DFT results

Q: What does transition-state theory on HSE06-D3(BJ)//r2SCAN+rVV10 give for the reaction O-Zr(MeCp)2(OMe)* + NH3 → O-Zr(MeCp)2(NH2)* + MeOH (co-reactant's ligand exchange; following O-H* + Zr(MeCp)2Me(OMe) → O-Zr(MeCp)2(OMe)* + CH4; the grafted Zr is bonded to one O of the surface) on (101) face of α-cristobalite (SiO₂) bearing 4.9 single silanols (≡Si–OH) per square nanometre (1.63 nm² cell) (remark: r2SCAN+rVV10 missed its lab check on barriers; the products lie above the transition state)?
A: The log10 k for the surface reaction of the adsorbed reactant (k in s⁻¹, 300 °C) is 6.2 and the log10 k for the surface reaction of the adsorbed reactant (k in s⁻¹, 400 °C) is 7.1.

Task: estimate the DFT-r2SCAN result for an O atom (bonded to 4 In; 3.11 Å from the defect) at interstitial H (charge -1; as a hydroxyl; nearest metals In at 2.5 Å, In at 2.5 Å, In at 2.6 Å, In at 2.9 Å and In at 2.9 Å) in amorphous In-Zn oxide (In:Zn = 5:1) (remark: not checked against measurements; a learned potential made the glass; the structure isn't a minimum in HSE06; it may ionize in a larger cell; metals trap two of the electrons, and in HSE06 such forms are almost never as stable as charge +1; includes a lasting rearrangement of the glass; without the cell's charged background, about 0.2 eV higher per unit of positive charge; with the core hole its sign may differ).
Answer: O 1s XPS binding energy shift (initial-state approximation) referenced to the mean of all O sites in the defect-free film 0.45 eV and O 1s binding energy shift without final-state effects, relative to the same atom in the absence of the defect -0.03 eV

Q: What does harmonic transition-state theory on optB88-vdW//rev-vdW-DF2 give for SiHCl₃* dissociation into SiHCl₂* and Cl* on Si-terminated NbSi₂(10-12) with 11.7 preadsorbed F atoms per nm² (1.53 nm² cell) (remark: the same calculation in rev-vdW-DF2 missed its lab check on clean surfaces' barriers; the surface itself rearranges; the layer rearranges into a lower form than its reference; the layer has a lower arrangement that the search missed; the barrier may be too high, as the path starts above the reactants' lowest state; counts from the reactant's rearranged layer; the top may be too high, as its layer is in a higher form than the reactant's; may include a further rebuilding of the surface)?
A: The log10 k_fwd (s⁻¹) at 200 °C is -4.4, the log10 k_fwd (s⁻¹) at 300 °C is -1.5 and the log10 k_fwd (s⁻¹) at 400 °C is 0.5.

Task: estimate the r2SCAN with a full core hole result for an O atom (neighbours Zn at 1.91 Å (which has 4 O), Zn at 1.93 Å (4 O), Zn at 1.98 Å (4 O), Zn at 1.99 Å (4 O)) in amorphous oxide of In and Zn in the atomic ratio 1:3 (defect-free, quenched sample 7, 1 eV broadening, energy scale calibrated to ZnO's measured peak) (remark: not checked against measurements; a learned potential made the glass).
Answer: σ_peak (O K-edge absorption, 1st of 3 peaks) 1.11 Mb, O K-edge XANES peak height (absolute cross section, 2nd of 3 peaks) 0.90 Mb and σ_abs at the 3rd of 3 O K-edge peaks 0.44 Mb

Q: What does HSE06 on r2SCAN geometries give for a Ga atom (neighbours O at 1.87, 1.88, 1.89 and 2.05 Å; H at 1.74 Å; nearest metal In at 3.02 Å; 1.74 Å from the defect) at an O vacancy holding two H (charge 0; as two H on metals; the missing O was bonded to 1 In and 2 Ga; nearest metals Ga at 2.0 Å, In at 2.0 Å, Ga at 2.4 Å, Ga at 3.0 Å and Ga at 3.2 Å) in amorphous oxide of In and Ga in the atomic ratio 1:5 (remark: such values missed their lab check; a learned potential made the glass)?
A: The ⁷¹Ga quadrupolar coupling constant C_Q is 17.8 MHz and the asymmetry parameter of the nuclear quadrupole interaction is 0.41.

Task: estimate the r2SCAN molecular dynamics result for a primary N recoil in BN (F-43m) (bonded to 4 B, 184-atom cell at 0 K, kicked about 3° off [-1-1-1], 3° from pointing at a bonded neighbour, on a line that passes 0.1 Å from the B atom 1.6 Å ahead) (remark: not checked against measurements; from the kinematics of one head-on collision with a free atom).
Answer: minimum incident H ion energy to transfer the threshold displacement energy (any surviving defect) 371 eV, minimum incident He ion energy to transfer the threshold displacement energy (any surviving defect) 135 eV, minimum incident B ion energy to transfer the threshold displacement energy (any surviving defect) 94.6 eV, minimum incident F ion energy to transfer the threshold displacement energy (any surviving defect) 95.2 eV, minimum incident Ar ion energy to transfer the threshold displacement energy (any surviving defect) 121 eV and minimum incident As ion energy to transfer the threshold displacement energy (any surviving defect) 175 eV

Task: estimate the DFT-r2SCAN result for P on Ti's site in amorphous Ti42Si8N50 (mean over sites) (remark: not checked against measurements; a learned potential made the glass; some hops differ from the host atom's; other atoms move most in some hops; sites were chosen for an easy hop of the host's atom).
Answer: activation energy of the vacancy hop relative to that of Ti itself (difference in barriers minus vacancy binding) -0.56 eV

Task: estimate the HSE06 (partly with r2SCAN force constants) + T-matrix and Boltzmann transport result for Pb on In's site in ZnInGaO4 (R3m) (ordered model, charge +1, no free-carrier scattering, 1e20 defects/cm³, averaged over directions) (remark: the same calculation in r2SCAN missed its lab check on dopants that give free carriers; the defect's scattering is probably a little low; the real, disordered material conducts heat much less well).
Answer: phonon thermal conductivity at 200 K 35.3 W/mK, phonon thermal conductivity at 400 K 15.6 W/mK and phonon thermal conductivity at 600 K 10.0 W/mK

Task: estimate the transition-state theory on rev-vdW-DF2//r2SCAN+rVV10 result for the reaction O-H* + AlMe3 → O-AlMe2* + CH4 (first ligand exchange) on β-Si₃N₄(0001) slab with 6.0 OH and 6.0 NH surface sites per nm² (1.50 nm² cell) (remark: r2SCAN+rVV10 missed its lab check on barriers).
Answer: log10 k for the surface reaction of the adsorbed reactant (k in s⁻¹, 400 °C) 9.0

Q: What does HSE06 + transition-state theory with a kT/h prefactor give for oxygen vacancy near the a-HfO₂/a-SiO₂ interface (model 2) (0.3 Å into the amorphous HfO2 from interface 1, total charge 0, reaction: the O vacancy + H2 → 2 H on its cations) (remark: one path at one site in one model; the H2 is bound to the site; may include a change elsewhere in the stack; not checked against measurements)?
A: The log10 k_r (s⁻¹, ZPE-corrected, T = 125 °C) is -4.2 and the log10 k_r (s⁻¹, ZPE-corrected, T = 400 °C) is 3.0.

Task: estimate the HSE06 on r2SCAN geometries result for an O atom (bonded to 2 Ga and 1 Zn; 3.77 Å from the defect) at interstitial H (charge -1; as a hydroxyl; nearest metals Zn at 2.5 Å, Zn at 2.6 Å, Ga at 2.7 Å, In at 2.9 Å and Zn at 3.0 Å) in amorphous multicomponent oxide with In, Ga and Zn cations in a mole ratio of 1:1:2 (remark: such values missed their lab check; a learned potential made the glass; metals trap two of the electrons, and in HSE06 such forms are almost never as stable as charge +1; includes a lasting rearrangement of the glass).
Answer: nuclear quadrupole coupling constant C_Q of ¹⁷O 4.76 MHz

Q: What does PBEsol on r2SCAN+rVV10 geometries give for perovskite SrHfO₃:Zn,La (1 Zn_Hf + 2 La_Sr per 8 f.u.) (lowest arrangement found, stress-free, space group P1, pseudocubic axes a ≤ b ≤ c) (remark: this method missed its lab check)?
A: The optical dielectric constant along the a axis is 4.53, the high-frequency dielectric constant along b is 4.59 and the electronic (ion-clamped) permittivity along c is 4.57.

Task: estimate the RPBE on r2SCAN+rVV10 geometries result for a short-circuited Mo(110)/wurtzite Al₀.₆₇Sc₀.₃₃N(0001)/Mo(110) capacitor (8 cation planes thick, ordered alloy with zigzag chains of the rarer cation, bcc Mo strained to fit the film, single domain, with Y in place of all the outermost cations at its top interface, polarized away from the top interface) (remark: not checked against measurements; carriers spilled into the film in r2SCAN+rVV10, so barriers and fields reflect a pinned band edge, not the interface).
Answer: out-of-plane electric field E_z inside the film (negative if antiparallel to P) 10.3 MV/cm

Task: estimate the rev-vdW-DF2 result for an ordered monolayer of the carboxylic acid C11H5F17O2 (R-COOH → RCOO* + ½ H2, R = 1H,1H,2H,2H-perfluorodecyl) on bare Ir(111) surface (2.24 molecules per nm², 1 per cell) (remark: not checked against measurements).
Answer: WF of the uncoated surface 5.79 eV

Q: What does r2SCAN ΔSCF on HSE06 geometries give for a Ga atom (bonded to 4 O at 1.81 to 1.87 Å; 3.4 Å from the defect's centre; 0.2 Å into the amorphous In3GaZn2O8 from the interface) at an O vacancy with added NH (charge +3; spin moment 1 μB; 1.0 Å into the amorphous In3GaZn2O8 from the interface) in a stack of amorphous Al2O3 on amorphous In3GaZn2O8 (remark: atoms' shifts narrowly missed their lab check; one small model of the interface; the mean of any spin-split line; includes a wider rearrangement of the stack; atoms move off their sites)?
A: The Ga 2p binding energy shift with respect to the same atom without the defect is 0.64 eV.

Task: estimate the DFT-HSE06 result for Mg on Si's site next to O on C's site in 4H-SiC (P63mc) (4H polytype, charge +1, spin 1/2, on the hexagonal site of C and the quasi-cubic site of Si, about C1 symmetry, nucleus: Si with 4 C at 1.85 to 1.89 Å, 1.85 Å from the atom with the most spin, the higher in isotropic coupling's size of 2 such) (remark: the isotropic part lacks core polarization).
Answer: isotropic hyperfine constant a(²⁹Si) 28.9 MHz and axial spin-dipolar term b of the ²⁹Si A-tensor (A∥ = a_iso + 2b) -0.82 MHz